DFT results

| formula | space group | case | functional | remark | result |
|---|---|---|---|---|---|
| CaHe2ZrF6 | Fm-3m, #225 | - | PBEsol | - | compression modulus 59 GPa |
| CaGa3Al | I4mm, #107 | with the lattice vectors of BaGa3Al | AM05+SOC | - | D(E) averaged from about 0.2 eV below to about 0.2 eV above EF 0.306 states/eV per atom |
| Hf2ZrTiN4 | P3m1, #156 | - | PBEsol | - | wavenumber of the lowest-lying optical phonon at the Brillouin zone centre (negative if imaginary) 99.68 cm^-1; basal-plane resistivity due to electron-phonon scattering at 300 K 30.13 μΩ cm; phonon-limited resistivity along the c axis at 300 K 9.869 μΩ cm; electron-phonon mass enhancement parameter λ 0.363; electron mean free path at 300 K 8.648 nm |
| Hf3Se2S3Te | P1 | - | r2SCAN+D3(BJ) | - | E_form -1.6 eV atom⁻¹ |
| PbZn3Se2Te2 | Cm, #8 | - | HSE06 | - | theoretical density 5.735 g/cm^3; mean distance to the closest neighbouring atom 2.564 Å; cell length a 15.70 Å; length of lattice vector b 4.317 Å; c lattice constant 8.039 Å; β angle of the conventional unit cell 119.8 degrees |
| Cs3RbAu2Bi2 | Pm, #6 | - | r²SCAN | without LO-TO splitting | top zone-centre optical mode 146 cm^-1 |
| Pb4CdSTe4 | R-3m, #166 | external pressure of 4 GPa | PBEsol | - | atomic volume 28 Å³ per atom |
| SnHfSi2O8 | Cmm2 | - | PBEsol | without LO-TO splitting | top zone-centre optical mode 860 cm^-1 |